r2SCAN+rVV10 predicts that the etch step (*O)(*Si)(*SiCl)SiCl + HCl(g) → (*Si)(*SiCl)SiCl2···*OH (HCl adding across the Si-O back bond; O inserted in one of its back bonds) on Si(100)-(2×1), with one Cl on each dimer atom (1.18 nm² cell) (remark: so low a frequency is only rough) has a lower bound for the imaginary wavenumber at the transition state of 150 cm⁻¹.
r2SCAN with HSE06 band edges gives a tin-on-barium substitution (SnBa) in tetragonal perovskite BaO3Ti (remark: the perfect host is probably unstable at 0 K; a charge may not be stable; such peaks were too low in GaN) a PL band maximum ħω_max for radiative capture of a VBM hole in charge state 0 of 0.68 eV.
ωB97M-V//ωB97X-D3(BJ) predicts that gaseous Re(OH)4⁻ (triplet, anion of: tetrahydroxorhenium) (remark: the singlet is spin-contaminated, so the true gap is probably about twice this; a ground state's spin is unsure) has an electronic energy of the singlet state with respect to the triplet state of 0.25 eV.
r²SCAN gives an O atom (neighbours In at 2.08 Å (which has 5 O), In at 2.20 Å (5 O), In at 2.27 Å (6 O)) in amorphous 10:1:1 indium-gallium-zinc oxide (quenched structure 1, no defects) (remark: not checked against measurements; a learned potential made the glass) an initial-state O 1s core-level shift (CLS) from the mean O binding energy in the defect-free film of 0.01 eV.
ωB97M-V//ωB97X-D3(BJ) predicts that the gas-phase dissociative ionization e⁻ + Zr(MeCp)Me(OMe) → Zr(MeCp)Me⁺ + OCH3 + 2 e⁻ (remark: not checked against measurements) has a reaction threshold energy from thermochemistry at 0 K of 10.73 eV.
HISS + transition-state theory with a kT/h prefactor predicts that a dangling bond of C3≡Si• type near the SiO2/4H-SiC(11-20) interface (0.8 Å into the 4H-SiC from interface 2, total charge 0, reaction: Si-H → H in one of that atom's back bonds) (remark: one path at one site in one model; the same calculation in HSE06 missed its lab check) has a log10 of the ZPE-corrected forward rate constant in s⁻¹ at 125 °C of -32.9, a log10 of the ZPE-corrected forward rate constant in s⁻¹ at 400 °C of -13.9, a log10 of the backward rate constant in s⁻¹, including ZPE correction, at 125 °C of 10.8 and a log10 of the backward rate constant in s⁻¹, including ZPE correction, at 400 °C of 11.9.
r²SCAN gives a Ga atom (bonded to 5 O; 3.79 Å from the defect) at an O vacancy (charge +2; the missing O was bonded to 3 Ga; nearest metals Ga at 2.1 Å, Ga at 2.6 Å, Ga at 2.7 Å, Ga at 3.1 Å and Ga at 3.4 Å) in amorphous In-Ga mixed oxide with a molar In-to-Ga ratio of 1:5 (remark: not checked against measurements; a learned potential made the glass; includes a lasting rearrangement of the glass; without the cell's charged background, about 0.2 eV higher per unit of positive charge; with the core hole its sign may differ) an initial-state Ga 1s core-level shift (CLS) from the mean Ga binding energy in the defect-free film of -0.35 eV and an initial-state ΔBE(Ga 1s) vs. the same atom without the defect of -0.21 eV.
r2SCAN-D4//PBE0-D3(BJ) gives the gas-phase reaction TiCp(NMe2)3 + H2O → TiCp(NMe2)2(OH) + HNMe2 (remark: not checked against measurements) a ΔH_298K for the reaction of -56.3 kJ mol⁻¹.
r2SCAN+rVV10//rev-vdW-DF2 gives the reaction Ni(CH3NC(CH3)NCH2)* → Ni* + CH3NC(CH3)NCH2* on Ni/Si-terminated NiSi(111) (remark: the same calculation in rev-vdW-DF2 missed its lab check; the saddle has no imaginary mode on a rigid slab) an activation energy from the adsorbed reactant of 0.83 eV.
ωB97M-V/SMD//B3LYP-D4 predicts that the first intermediate in the aqueous cleavage of the Si-Si bond of SiF3-Si(SiH3)3 (a cluster model of silicon) by water (3 further explicit waters, in pure water, associative path; at this point: adduct) has a Wiberg bond index (WBI) for the Si-Si bond to the departing group of 0.85, a charge of the central Si in Knizia's intrinsic atomic orbital scheme of 1.70 e, an IAO charge q(Si) of the leaving atom of -0.29 e and a Si-O WBO (newly formed bond) of 0.66.
HSE06 + Boltzmann transport with a constant mean free path gives Bi2Ta3S6 in P63/mcm (r2SCAN structure) (remark: the same calculation in r2SCAN missed its lab check) a Hall carrier concentration nH at 295 K (from the magnitude of the mean RH) of 0.410 ×10²² cm⁻³ and a μ_Hall/ℓ (T = 295 K, MFP ℓ in nm) of 4.31 cm²/Vs.
HISS + transition-state theory with r2SCAN prefactors predicts that interstitial H in a non-crystalline In-Ga-Zn mixed oxide (In:Ga:Zn = 2:1:1 by moles of metal) (171-atom supercell, sample 1) (remark: a learned potential made the glass; the activation energy is too high, to judge by measurements) has a log10 of the defect diffusion coefficient in cm²/s for charge state +1 at 100 °C of -17.8, a log10 of the defect diffusion coefficient in cm²/s for charge state +1 at 200 °C of -14.2, a log10 of the defect diffusion coefficient in cm²/s for charge state +1 at 300 °C of -11.8 and a log10 of the defect diffusion coefficient in cm²/s for charge state +1 at 400 °C of -10.2.
CCSD(T)//PBE0-D3(BJ) gives the gas-phase reaction SnMe → Sn + Me (remark: spin-orbit coupling is treated only roughly) a bond dissociation energy at 298 K (as an enthalpy) of 203.6 kJ mol⁻¹.
r2SCAN+rVV10 gives Ca and Ti co-doped wurtzite GaN (12.5% and 12.5% of cation sites, respectively) (zero pressure, one Ga36Ca6Ti6N48 SQS) a cell volume divided by the number of cation sites of 24.21 Å^3, a lattice parameter ratio c/a of 1.594 and a mean internal coordinate u of 0.3823.
r2SCAN-D4//ωB97X-D3(BJ) gives the gas-phase reaction CoCp(CO)2 + SiH(NH2)3 → CoH(CO)2 + Si(NH2)3(cyclo[CHCHCHCHCH]) (second reactant: a molecular model of a hydride on nitride; surface modeled: silicon nitride) (remark: not checked against measurements; the saddle lies below the separated products; another of the model's groups binds in the highest saddle, which may lie too low) a transition-state enthalpy relative to the separated reactants at 298 K for the triplet pathway of 155.3 kJ mol⁻¹.
r2SCAN + Landauer transport gives aluminum impurity at the Σ5 (210)[001] symmetric tilt boundary in fcc copper (sitting substitutionally on Cu positions, solute excess counted as 1.17 solute atoms per nm²) (remark: this method missed its lab check on pure metals' clean boundaries; may not be converged) a ΔRA relative to the clean boundary of -0.011 fΩ m², an area-specific resistance of 0.130 fΩ m², a mean electron reflectance of 13.1 % and an areal Landauer conductance of 1.005 ×10¹⁵ S/m².